Computed values

1. ordered MoGe$_{0.5}$Si$_{1.5}$ (Amm2, #38): PET-MAD-S 1.6 (machine-learned potential) compression modulus 184 GPa
2. Pd (palladium), neutral nitrogen in an interstitial position ($\mathrm{N_{i}}$), supercell of 27 atoms: PBEsol (remark: doubtful) density of states N(E) averaged over approximately E$_F$ ± 0.4 eV 1.357 states/eV per atom
3. InBi (indium bismuthide) (P4/nmm, #129), (001) surface, 9.7 Å thick film: PET-OMAD-S (machine-learned potential) surface energy γ 0.23 J/m^2
4. InAlN2 (Pna21), (100) surface, 8.6 Å film: PBEsol CBM depth below vacuum 4.33 eV
5. Mg1 Si1 (P-1, #2), (010) surface, 11.5 Å thick film: RPBE work function φ 3.13 eV
6. Al2 Au2 Th1 (P4/nmm, #129), neutral gold on the thorium site (AuTh), 30-atom simulation cell, with respect to the elemental phases: r2SCAN defect formation enthalpy ΔH$_f$ 3.95 eV
7. ordered Si$_{0.5}$Sn$_{0.5}$ (Amm2, #38): SevenNet-l3i5 (machine-learned potential) heat of formation 0.15 eV per atom
8. Ga1 In1 S1 Se1 (R3m, #160), 2D slab, 2 ML: PBE0 computed band-gap energy 2.71 eV
9. ordered In$_{0.5}$Ga$_{0.5}$Sb (P3m1, #156), (11-20) surface, 9.1 Å thick film: PBE+D3 (remark: doubtful: it includes the strain energy of another functional's geometry) surface energy γ 0.44 J/m^2
10. ordered W$_{0.5}$Mo$_{0.5}$S$_2$ (Pmmn, #59), 2D slab, 2 ML: HSE06@PBE E$_{vac}$ − E$_{VBM}$ 5.56 eV
11. Zn1 Zr2, (100) slab, ~8 Å thick: WC work function φ 3.54 eV
12. B3 In2 Sc9 Sn1 (P-3m1, #164): SevenNet-0 (machine-learned potential) Hill shear modulus 15.40 GPa, modulus of elasticity (Hill average) 43.14 GPa, highest zone-center phonon frequency of the computed cell 505.6 cm⁻¹, ΔH$_{mix}$ relative to Sc$_3$BIn (Pm-3m) and Sc$_3$BSn (Pm-3m) 2.704 meV atom⁻¹, polycrystalline Poisson's ratio ν (Hill average) 0.401, longitudinal acoustic velocity (polycrystalline average) 4.694 km/s
13. ordered Cd$_{0.2}$Zn$_{0.8}$Se (I-4m2, #119), (100) surface, 4.0 Å thick film: PBEsol average nearest-neighbor distance 2.388 angstrom, film thickness measured between the outermost atomic centers 2.562 angstrom, minimum interatomic distance 2.363 angstrom
14. MoSeTe (P-3m1): GLLB-SC computed smallest direct gap 1.442 eV
15. ordered Ge$_{0.875}$Si$_{0.125}$ (Pmn2$_1$, #31), neutral missing germanium atom (VGe) (site 6 of 7), supercell of 32 atoms: GFN1-xTB (tight binding) computed energy gap between occupied and unoccupied states 0.000 eV
16. Al1 Cu2 In1 O4 (P-3m1, #164), (10-10) surface, 8.1 Å thick film: PBE CBM depth below vacuum 4.51 eV
17. In2PSb (Pmn21): PBE (remark: doubtful) Θ$_D$ (elastic) 229.6 K
18. wurtzite GaN (P63mc), neutral Ga vacancy, 36-atom cell: PBEsol maximum local spin moment 0.241 μB
19. ZrSSe (P63mc), neutral Se interstitial, 24-atom cell, from the pure elements: rev-vdW-DF2 defect formation enthalpy ΔH$_f$ 0.65 eV
20. K3 Nb2 O9 Ta1 (Amm2, #38): PBEsol m$_e$* 0.45 mₑ
21. Br6 Mg2 V1 (P-31m, #162), selenium substituting for bromine ($\mathrm{Se_{Br}}$), x_Se = 16.7%: PBE net μ$_{spin}$ per cell 2 μB, maximum local spin moment 2.043 μB
22. RuCoSi2Sb2 (R3m), (11-20) surface, 6.2 Å film: PBEsol average nearest-neighbor distance 2.391 angstrom, film thickness measured between the outermost atomic centers 5.407 angstrom, minimum interatomic distance 2.208 angstrom
23. Ba1 Nb2 O6 Sr1 (Cmmm, #65), neutral missing oxygen atom (VO) (site 2 of 2), 30-atom simulation cell, with respect to the elemental phases: revTPSS (remark: doubtful: it includes the strain energy of another functional's geometry) defect formation enthalpy ΔH$_f$ 6.05 eV
24. Cu2 N1 P3 Rb2 Ti2 (Fmm2, #42): PBEsol (remark: doubtful) hole effective mass m$_h$* harmonically averaged over directions 0.527 mₑ